## ordered Hg0.25Zn0.75O (Pmn21, #31), Bi atom occupying a Hg lattice site (BiHg), 1 of 4 replaced
MS0 results
remark: doubtful: it includes the strain energy of another functional's geometry
substitution energy E_sub: -0.96 eV

## KSnFBr2 (P21/m, #11), neutral Br monovacancy (VBr) (5-fold site), 30-atom simulation cell
r²SCAN+D3(BJ) results
maximum atomic displacement in the host lattice: 0.666 Å

## TiAu8 (I4/mmm, #139), neutral Au monovacancy (VAu) (next to 10 Au and 2 Ti), Au-rich environment, 27 atoms per supercell
DFT-HSE06 results
remark: doubtful: it includes the strain energy of another functional's geometry
E_f: 0.83 eV

## Co2AlSi2 (P-3m1, #164), As atom occupying a Co lattice site (AsCo), 5.56% As-doped
DFT-r2SCAN results
lattice parameter a: 3.947 Å
c-axis lattice parameter: 4.568 Å
mean distance between the dopant and its 11 nearest neighbours: 2.604 Å
relative change in volume per atom: 2.408 %

## Ti4In2CO (P-3m1, #164), B atom occupying a C lattice site (BC), 1 of 4 replaced
DFT-PBEsol results
density of states N(E) averaged over approximately EF ± 0.4 eV: 0.585 states/eV per atom

## ordered Cs2As0.5P2.5 (Cm, #8)
PBEsol+D3(BJ) results
electron effective mass m*: 0.49 mₑ

## LaYAl2 (P4/mmm), In substituting for Al, 1 in 16
PET-OMat-S (machine-learned potential) results
substitution energy E_sub: -0.18 eV

## V5Ir4Pt (P4/mmm, #123)
SevenNet-l3i5 (machine-learned potential) results
enthalpy of formation: -0.51 eV/atom

## PbCdSn2Se4 (Pmmm, #47), neutral Sn monovacancy (VSn), 32-atom simulation cell
DFT-r2SCAN results
mean outward relaxation of the nearest neighbours around the defect: 0.075 Å
maximum atomic displacement in the host lattice: 0.115 Å

## TiVO4 (Imm2), (010) surface, 7.5 Å film
DFT-PBEsol results
nearest-neighbor distance averaged over all atoms: 1.819 Å
z_max − z_min of the slab's atomic positions: 6.125 Å
minimum interatomic distance: 1.726 Å

## ScMnGe (Pnma, #62)
MACE-MPA-0 (machine-learned potential) results
remark: not the ground state
θD from the mean sound velocity: 396.2 K

## ScInTiZnN (Pmmm)
DFT-HSE06 results
computed VBM–CBM gap: 0.00 eV